formula & space group & system & theory & remark & transverse orbital magnetoresistance Δρ/ρ at Bλ = 100 T nm (averaged over three axes) [%] & transverse orbital magnetoresistance Δρ/ρ at Bλ = 1000 T nm (averaged over three axes) [%] & relative resistivity change from orbital motion in a longitudinal magnetic field, averaged over three axes at Bℓ = 100 T nm [%] & relative resistivity change from orbital motion in a longitudinal magnetic field, averaged over three axes at Bℓ = 1000 T nm [%] \\
\hline
PdSn$_{4}$ & Ccce, orthorhombic & at the r2SCAN equilibrium geometry, lattice constants ordered c < a < b & HSE06 + Boltzmann transport with a constant mean free path & not checked against measurements & 6.2 & 140 & 2.5 & 32 \\
LaRuSi & P4/nmm & r2SCAN structure & r2SCAN with spin–orbit coupling + Boltzmann transport with a constant mean free path & not checked against measurements & 0.76 & 29 & 0.38 & 10 \\
Li$_{5}$Tl$_{2}$ & R$\bar{3}$m, rhombohedral & r2SCAN-relaxed structure & PBEsol + Boltzmann transport with a constant mean free path & not checked against measurements & 1.4 & 39 & 0.52 & 16 \\
fluorite-type PtSn$_{2}$ & - & r2SCAN-relaxed structure & r2SCAN with spin–orbit coupling + Boltzmann transport with a constant mean free path & not checked against measurements & 0.97 & 35 & 0.39 & 8.2 \\
CaPtCd & Pnma, orthorhombic & geometry optimized at the r²SCAN level, axis convention b < a < c & r2SCAN + Boltzmann transport with a constant mean free path & not checked against measurements & 2.8 & 52 & 1.4 & 20 \\
Lu$_{2}$MgGe$_{2}$ & P4/mbm, tetragonal & r2SCAN-relaxed structure & PBEsol + Boltzmann transport with a constant mean free path & not checked against measurements & 2.1 & 58 & 1.2 & 22 \\
HfCoP & Pnma, orthorhombic & geometry optimized at the r²SCAN level, axis convention b < a < c & PBEsol + Boltzmann transport with a constant mean free path & not checked against measurements & 3.9 & 150 & 0.86 & 15 \\
SrNi$_{2}$As$_{2}$ & I4/mmm, tetragonal & r2SCAN-relaxed structure & PBEsol + Boltzmann transport with a constant mean free path & not checked against measurements & 1.1 & 35 & 0.38 & 9.9 \\
Zr$_{3}$In & Pm$\bar{3}$m, cubic & r2SCAN-relaxed structure & HSE06 + Boltzmann transport with a constant mean free path & not checked against measurements & 1.6 & 34 & 0.73 & 13 \\
SrPt$_{2}$As$_{2}$ & P2$_{1}$/c, monoclinic & structure optimized with r2SCAN, axes chosen so that a > c > b & r2SCAN with spin–orbit coupling + Boltzmann transport with a constant mean free path & not checked against measurements & 3.8 & 87 & 1.9 & 27 \\
PtBi2 & P31m & r2SCAN structure & PBEsol + Boltzmann transport with a constant mean free path & not checked against measurements; without dispersion, so weakly bound layers or chains may lie too far apart & 4.2 & 81 & 1.7 & 34 \\
L12 LaTl$_{3}$ & Pm$\bar{3}$m, cubic & r2SCAN-relaxed structure & LAK + Boltzmann transport with a constant mean free path & not checked against measurements & 3.9 & 62 & 2.2 & 32 \\
PtPb4 & P4/nbm & r2SCAN structure & HSE06 + Boltzmann transport with a constant mean free path & not checked against measurements & 5.6 & 100 & 3.1 & 36 \\
MgPd2 & Pnma & r2SCAN structure, axes b < a < c & LAK + Boltzmann transport with a constant mean free path & not checked against measurements & 2.7 & 53 & 1.1 & 15 \\
Zr2Au & I4/mmm & r2SCAN structure & HSE06 + Boltzmann transport with a constant mean free path & not checked against measurements; the lattice has imaginary phonons at 295 K in one or more functionals & 1.0 & 34 & 0.70 & 17 \\
YZn$_{3}$ & Pnma, orthorhombic & geometry optimized at the r²SCAN level, axis convention b < a < c & LAK + Boltzmann transport with a constant mean free path & not checked against measurements & 2.3 & 51 & 0.76 & 13 \\